Computed values

In the lab, LiNbO3 (R3c) shows a formation enthalpy of -1338 kJ/mol. With SevenNet-0+D3(BJ) (machine-learned potential), we obtain for ilmenite-type LiNbO3 a heat of formation of -2.51 eV per atom.
With SevenNet-0 (machine-learned potential), we obtain for Ge3As4 (Fd-3m, cubic) (remark: without LO-TO splitting) a highest phonon wavenumber at q = 0 (without LO–TO splitting) of 206 1/cm.
Calculations on 4H-SiC (+0.75% (0001) biaxial strain) with DFT-LDA yield an E_strained − E_unstrained of 2.132 meV/atom and an average in-plane stress (tensile positive) of 4.472 GPa.
With DFT (PBEsol), we obtain for TaNbV3Mn (R3m, rhombohedral) a density of electronic states g(E) within roughly 0.2 eV on either side of the Fermi level of 0.494 states/eV per atom.
With revPBE, we obtain for Mg2PdZn (P4/mmm, tetragonal) an elastic stiffness coefficient c33 of 77.82 GPa and an elastic stiffness coefficient c44 of 55.57 GPa.
With revPBE, we obtain for half-Heusler TiNiSi (remark: without LO-TO splitting) a highest phonon wavenumber at q = 0 (without LO–TO splitting) of 325 1/cm.
With r2SCAN meta-GGA, we obtain for Ge3Si (P63mc) a volume of 22.0 Å³ per atom.
With DFT (PBE), we obtain for Rb2CuBiCl6 (P-3m1, trigonal) a conduction-band effective mass of 0.64 m_e.
Calculations on PbSrHfNbO6 (F-43m, cubic) (-1.5% (001) biaxial strain) with DFT (PBE) yield a density of electronic states g(E) within roughly 0.2 eV on either side of the Fermi level of 0.331 states/eV per atom.
With DFT (PBEsol), we obtain for AgInSe2 (R-3m, rhombohedral) a density of electronic states g(E) within roughly 0.2 eV on either side of the Fermi level of 0.329 states/eV per atom, a mean Fermi velocity ⟨vF⟩ of 4.713 10⁵ m/s and a relative energy E_rel (reference: I-42d structure) of 45.28 meV/atom.
With rVV10, we obtain for WMoSe4 (P-6m2, hexagonal) a length of lattice vector a of 3.354 Å, a c of 13.15 Å, a volumetric mass density of 7.720 g cm⁻³ and a nearest-neighbor distance averaged over all atoms of 2.571 Å.
Experiment gives unstrained Rb2TeCl6 (Fm-3m) a density of 3.146 g/cm³. With DFT (PBE), we obtain for vacancy-ordered double perovskite Rb2TeCl6 (-2.4% (001) biaxial strain) a volumetric mass density of 2.977 g cm⁻³, a nearest-neighbor distance averaged over all atoms of 2.801 Å, a smallest first-neighbour distance of tellurium of 2.556 Å, a longest Te bond length in the first coordination shell of 2.572 Å and an ε⊥ (normal to the (001) plane) of 2.160 %.